First-principles data

With ωB97M-V/SMD//B3LYP-D4, we obtain for the second transition state in the aqueous cleavage of the Zr-N bond of ZrF3-NHZr(OH)3 (a cluster model of the oxidised surface of a nitride of Zr) by HF2⁻ (3 further explicit waters, etchant at 1 mol/L, a path on which the metal first binds the new group; at this point: Zr-F forms) a WBI(Zr–N_leaving) of 0.60, a charge of the central Zr in Knizia's intrinsic atomic orbital scheme of 1.94 e, an IAO charge on the leaving N of -0.98 e and a Wiberg bond order of the Zr–F bond being formed of 0.04.
Calculations on an O atom (bonded to 4 Zn; 2.93 Å from the defect) at interstitial H (charge -1; as H on metal; nearest metals Zn at 1.7 Å, Zn at 1.7 Å, Zn at 2.5 Å, Zn at 2.7 Å and Zn at 2.8 Å) in amorphous InZnO_x (In/Zn = 1/3) with LAK on r2SCAN geometries (remark: such values missed their lab check; a learned potential made the glass; usually not the lowest form at this charge) yield a ¹⁷O QCC (C_Q) of -2.44 MHz.
With r2SCAN+rVV10 with HSE06 band edges, we obtain for a Na substitutional on Al (Na<sub>Al</sub>) in zinc blende aluminium antimonide (dopant-favourable growth limit, (Δμ_Na, Δμ_Al) = (-0.88, -0.48) eV with respect to the elements) (remark: not checked against measurements) a ΔE<sub>f</sub>(q = -1) with the Fermi energy at the VBM of 2.83 eV, a ΔE<sub>f</sub>(q = -2) with the Fermi energy at the VBM of 3.73 eV and a formation energy (E<sub>F</sub> = E<sub>g</sub>/2) of 1.95 eV.
With HSE06-D3(BJ)//r2SCAN+rVV10, we obtain for the reaction Hf(CH3)3* + F* + CH4(g) → Hf(CH3)4* + HF(g) at a top Hf atom (originally bonded to 5 F and 1 O) on amorphous HfO2 with 6.7 F per nm² (1.19 nm² cell) (remark: not checked against measurements; a state may be metastable; one patch of a glass that a learned potential made; the surface is metastable, as it has a lower form) a reaction energy of the ligand's uptake of 3.13 eV.
Calculations on polar orthorhombic (Pca21) Hf0.5Zr0.5O2 with uncompensated vacancies on 1.56% of the O sites (clamped to the polar phase's (001) plane at -2% biaxial strain, in its own lowest orientation, one quasi-random Hf16Zr16O63 cell) with r2SCAN+rVV10 yield an average QTAIM atomic charge of Hf of 2.73 e, an average QTAIM atomic charge of Zr of 2.61 e and an average QTAIM atomic charge of O of -1.36 e.
With ωB97M-V//ωB97X-D3(BJ), we obtain for the gas-phase dissociative electron attachment e⁻ + MgI(OH) → Mg(OH)⁻ + I (remark: not checked against measurements) a thermodynamic threshold energy at 0 K of 2.27 eV.
Calculations on an O atom (bonded to 4 In; 2.63 Å from the defect) at an O vacancy holding one H (charge +1; as H on metal; the missing O was bonded to 3 In and 1 Zn; nearest metals In at 1.9 Å, In at 2.2 Å, In at 2.3 Å, Ga at 3.5 Å and Zn at 3.5 Å) in In-Ga-Zn oxide (amorphous, 2:1:1 metal atomic ratio) with r²SCAN (remark: not checked against measurements; a learned potential made the glass; includes a lasting rearrangement of the glass; without the cell's charged background, about 0.2 eV higher per unit of positive charge; with the core hole its sign may differ) yield an initial-state O 1s core-level shift (CLS) from the mean O binding energy in the defect-free film of 0.20 eV and an O 1s binding energy shift in the initial-state approximation, relative to the same atom without the defect of 0.34 eV.
With r²SCAN, we obtain for the bcc Mo/fcc Ir heterointerface with Mo(110) ∥ Ir(111) as the contact planes (bottom layer named first, 11:12 surface-cell coincidence, residual strain ≤ 1.8%, close-packed rows at 13° to those of the preceding crystal) (remark: an idealized interface) an areal Bader charge density of the bottom Mo of 4.9 e/nm² and a net Bader charge of the upper Ir normalised to interface area of -4.9 e/nm².
With rev-vdW-DF2, we obtain for substitutional Mg on the Sn site in freestanding 1T-SnS<sub>2</sub> monolayer (remark: one charge is never the lowest in HSE06 (negative U); its spin or shape changed in this method; such values missed their lab check) a trap level E<sub>t</sub> − E<sub>v</sub> (0/−1) of 1.41 eV, a trap depth E<sub>c</sub> − E<sub>t</sub> (0/−1) of 0.08 eV, a (0/-1) charge transition level relative to the vacuum level of -5.54 eV, a trap level E<sub>t</sub> − E<sub>v</sub> (−1/−2) of 1.23 eV, a trap depth E<sub>c</sub> − E<sub>t</sub> (−1/−2) of 0.25 eV and a (-1/-2) charge transition level relative to the vacuum level of -5.71 eV.
With RPBE on rescaled PBEsol geometries, we obtain for the A-type step on the (111) surface of nickel disilicide (C1 (fluorite), unreconstructed, vicinal plane: (223), terrace: 15.4 Å wide with a complete Si-Ni-Si top layer, step: one layer high and stoichiometric, edge: most stable in PBEsol at the centre of the chemical potential window, lowest coordination number: 5 (silicon)) (remark: the same calculation in r2SCAN+rVV10 missed its lab check) a ledge formation energy per edge repeat unit of 567 meV and a step formation energy β per unit length of 146.4 meV/Å.
With r2SCAN with half a core hole, we obtain for an O atom (neighbours Ga at 1.80 Å (which has 4 O), In at 2.06 Å (4 O), Zn at 2.06 Å (5 O); 3.22 Å from the defect) at an O vacancy (charge 0; the missing O was bonded to 3 In and 1 Ga; nearest metals Ga at 1.6 Å, In at 1.8 Å, In at 2.4 Å, In at 2.7 Å and In at 3.4 Å) in In-Ga-Zn oxide (amorphous, 3:1:1 metal atomic ratio) (spectral broadening 1 eV, measured ZnO peak used as the energy calibration standard) (remark: such values missed their lab check; a learned potential made the glass) a X-ray absorption onset E<sub>onset</sub> at the O K edge (0.25 Mb criterion) of 531.53 eV, an O K-edge absorption centroid position in the 528–548 eV window of 538.92 eV, a position of the 1st of 3 absorption peaks at the O K edge of 535.0 eV, an energy position of oxygen K-edge XANES peak 2 of 3 of 540.2 eV and an O K-edge absorption peak energy (3rd of 3 peaks) of 542.3 eV.
With r2SCAN on r2SCAN+rVV10 geometries, we obtain for a Cl atom (bonded to Hf; one of 2 alike) of gaseous dichlorobis(cyclopentadienyl)hafnium (HfCp2Cl2) (single molecule in vacuum) a Bader atomic charge q(Cl) in the electronic ground state of -0.65 e and a Bader atomic charge q(Cl) in the core-hole final state, hole charge counted of 0.06 e.